{"compound": "Al(CH₃)Br on Al/Sc-terminated Al₃Sc(111)", "method": "rev-vdW-DF2", "shortest bond from adsorbate Al to surface Al [Å]": 2.67, "shortest bond from adsorbate Al to surface Sc [Å]": 3.00, "shortest bond from adsorbate Br to surface Sc [Å]": 2.76, "Al-Br bond length within the adsorbate [Å]": 2.46, "Al-C bond length within the adsorbate [Å]": 1.96, "C-H bond length within the adsorbate [Å]": 1.10}